Computed values

Crystal  Case  Theory  Remark  Lattice constant (fixed at the lone layer's) [Å]
α-In$_{2}$Se$_{3}$ bilayer whose upper layer (4-fold side up) shifts laterally from BaCcB to CbAaC over an AbBcA lower layer (4-fold side down)  out-of-plane pressure of 8 GPa, stacking labeled bottom to top, anions in uppercase  optB86b-vdW  not checked against measurements; a layer's own planes slip at some shifts, so it may keep its form only by symmetry; the stacking is a saddle in r2SCAN+rVV10 once the layers' own planes may shear  4.047